Q: What does PBEsol give for wurtzite AlN in which Be replaces 12.5% of the cations and 4.17% of the N sites are left vacant for charge compensation (stress-free, one quasi-random Al42Be6N46 cell, single domain) (remark: the same calculation in r2SCAN+rVV10 missed its lab check)?
A: The piezoelectric constant d33 is 6.5 pm/V, the piezoelectric constant d31 is -2.7 pm/V, the piezoelectric constant d15 is -3.0 pm/V and the piezoelectric constant d33,f of a clamped film (along c) is 4.78 pm/V.

Task: estimate the r²SCAN result for the C-vacancy pair (CSi–VSi) in alpha-quartz SiO₂ (space group P3₂21) (charge 0, C1 symmetry, local vibrational mode: the 5th highest of 5, in a phonon gap) (remark: may depend on the cell's size and k-points; may lie within the host's longitudinal optical band).
Answer: share of the mode's kinetic energy (on the defect's O) 0.03, share of the mode's kinetic energy (on an O 1.36 Å from the defect's C) 0.03 and share of the mode's kinetic energy (on a nearby Si, the 3rd highest in share of 3 such) 0.02

Task: estimate the r2SCAN with semicore states result for the 24 Ga atoms in amorphous InGaZnO₄ cooled from the melt at 270 K/ps (defect-free, quenched sample 5) (remark: such values missed their lab check; a learned potential made the glass).
Answer: mean size of the quadrupole coupling C_Q of ⁷¹Ga (over all) 20.8 MHz, mean size of the quadrupole coupling C_Q of ⁷¹Ga (over the 16 bonded to 4 O) 20.0 MHz and mean size of the quadrupole coupling C_Q of ⁷¹Ga (over the 8 bonded to 5 O) 22.3 MHz

Task: estimate the transition-state theory on rev-vdW-DF2//r2SCAN+rVV10 result for MoCl5 adsorbed on a full inhibitor layer of butylamine (bound by BuNH2 → C4H10N* + ½ H2; 5.6 per nm²) on bare TiN(100) (1.78 nm² cell, gas at 10 Pa) (remark: not checked against measurements; the adsorbed precursor is ionized, so this holds only at about one per cell; with estimated vibrations).
Answer: log10 of the equilibrium fractional coverage by the intact molecule, ignoring reactions (400 °C) -4.7

Task: estimate the r2SCAN+rVV10//rev-vdW-DF2 result for the dissociation step *Ir(CH₂CHCH₂)(CH₂CCH₂) → *Ir(CH₂CHCH₂) + *CH₂CCH₂ on the (211) facet of Ir (remark: the same calculation in rev-vdW-DF2 missed its lab check).
Answer: activation barrier from the adsorbed reactant 0.80 eV

Task: estimate the r²SCAN result for the C-C pair (CO–CO) in monoclinic HfO₂ (space group P2₁/c) (charge -1, at a 4-fold site of O and a 3-fold site of O, C1 symmetry, local vibrational mode: the only one, mainly a stretch of C-C).
Answer: share of the mode's kinetic energy (on the other of the defect's two C) 0.54 and share of the mode's kinetic energy (on one of the defect's two C) 0.46

Q: What does r2SCAN + T-matrix and Boltzmann transport give for N on the As site (NAs) in InAs (neutral, 1e20 defects/cm³) (remark: this method missed its lab check; the host's gap nearly or wholly closes in this functional)?
A: The lattice thermal conductivity at 300 K (with only the defect's mass change) is 21.5 W/(m K) and the lattice thermal conductivity at 300 K (with only the defect's force-constant change) is 19.2 W/(m K).

Q: What does rev-vdW-DF2 give for an ordered monolayer of the amine C6H7N (R-NH2 → RNH2*, R = phenyl) on clean ruthenium (0001) surface (4.54 molecules per nm², 2 per cell) (remark: not checked against measurements; not every molecule is bonded to the surface)?
A: The reaction energy per molecule (from the uncoated surface and the gas, negative if favourable) is -1.04 eV and the reaction energy per area (from the uncoated surface and the gas, negative if favourable) is -4.7 eV/nm².